r²SCAN predicts that La6Sn2C in Fm-3m, #225 has a principal EFG component Vzz at the La site of -6.47 ×10²¹ V/m², a magnitude of e²qQ/h at the La site of 32.2 MHz, a position of the highest-frequency peak in the lanthanum NQR spectrum of 6.90 MHz, a principal EFG component Vzz at the C site of -0.08 ×10²¹ V/m² and an electric field gradient asymmetry η at the carbon nucleus of 0.00.